ωB97X-D3(BJ) gives the gas-phase reaction MoH2Cp2 + Si(O)(OSiH3)2 → MoH(OSiH(OSiH3)2)Cp2 (second reactant: a molecular model of a silanone, which is an Si=O; surface modeled: silica) an activation entropy at 298 K and 1 bar (from separated reactants, singlet path) of -192.9 J/(mol K) and a zero-point contribution to the activation enthalpy (from separated reactants, singlet path) of 4.9 kJ/mol.

r²SCAN+rVV10 gives HfO₂ (polar orthorhombic Pca2₁) doped with Er on 6.25% of the cation sublattice and charge-balanced by vacancies on 1.56% of O sites ((111) film, -2% biaxial strain, Hf₃₀Er₂O₆₃ SQS cell, single domain, axis 1 = long axis, axis 3 ∥ P (fluorite reference)) (remark: not checked against measurements) a piezoelectric constant e33 of -1.63 C/m², a piezoelectric constant e31 of -0.95 C/m², a piezoelectric constant e32 of -1.46 C/m², a piezoelectric constant e15 of -0.09 C/m² and a piezoelectric constant e24 of 0.68 C/m².

r²SCAN ΔSCF on r²SCAN+rVV10 geometries predicts that a Mo atom (bonded to 5 Cl, and to 2 Si of the surface) of intact adsorbed MoCl5 on bare NiSi (010) substrate (Pnma axes, b < a, c) (coverage 0.89 × 10¹⁴ cm⁻²) (remark: not checked against measurements; the thin slab distorts; the surface is metastable, as it has a lower form; partly dissociated, with a bond stretched by over 18%; at best metastable, as a reacted form is lower; about the mean of a spin-split line; less sure for a transition metal in a compound) has a core-level Mo 3d5/2 binding-energy shift (relative to Mo bonded to 6 C in gaseous hexacarbonylmolybdenum, after adding the adsorbate-free surface's work function) of -1.54 eV, an initial-state part of the Mo 3d5/2 shift (relative to Mo bonded to 6 C in gaseous hexacarbonylmolybdenum, after adding the adsorbate-free surface's work function) of 1.44 eV and a final-state (screening) part of the Mo 3d5/2 shift (relative to Mo bonded to 6 C in gaseous hexacarbonylmolybdenum, after adding the adsorbate-free surface's work function) of -2.98 eV.

PBEsol gives perovskite CaTiO3 with 1 Hf for Ti in 8 formula units (stress-free, space group P1, pseudocubic axes a ≤ b ≤ c) (remark: not checked against measurements; functionals disagree on how polar it is; the cell is polar, so this may be a frozen ferroelectric's response; includes local shifts around the defects) an ionic polarization from formal charges of 8.5 μC/cm².

rev-vdW-DF2 predicts that adsorbed Si(CH₃)₃(N(C(CH₃)(NCH₃))(CH₃)) on the Ir(111) surface (remark: this method missed its lab check) has an adsorption energy (negative if bound) of -1.97 eV and a formation energy (against CH4(g), NH3(g), SiH4(g) and H2(g)) of 2.98 eV.

ωB97M-V//ωB97X-D3(BJ) gives the gas-phase dissociative electron attachment e⁻ + In(C5Me5) → In⁻ + C5Me5 (remark: not checked against measurements; an atom's spin-orbit lowering may be too small) a thermochemical threshold energy at 0 K of 2.59 eV.

rev-vdW-DF2 predicts that a layer of adsorbed C5H5 on the Co/Si-terminated CoSi₂(110) slab (simulation cell of 1.21 nm² in the surface plane) (remark: not checked against measurements; a forced packing, past saturation) has a mean formation energy per adsorbate (4.9 per nm², against CH4(g) and H2(g)) of 6.35 eV.

r2SCAN predicts that an O atom (neighbours Ga at 1.87 Å (which has 3 O), Ga at 1.88 Å (5 O), Zn at 2.26 Å (5 O), Zn at 2.37 Å (5 O); 2.94 Å from the defect) at an O vacancy holding one H (charge 0; as H on metal; the missing O was bonded to 1 In and 2 Ga; nearest metals Ga at 1.6 Å, Ga at 1.9 Å, In at 2.5 Å, Zn at 3.3 Å and In at 3.5 Å) in amorphous In-Ga-Zn oxide (In:Ga:Zn = 1:3:2) (remark: a learned potential made the glass; it may ionize in a larger cell; this form is never the stable one in HSE06) has a net s spin on the atom (in its PAW sphere) of 0.008 electrons and a net p spin on the atom (in its PAW sphere) of 0.037 electrons.